With ωB97M-V without VV10//ωB97X-D3(BJ), we obtain for gaseous GeMe2(OH)2 (name: dihydroxydimethylgermane) a permanent electric dipole moment of 0.81 D.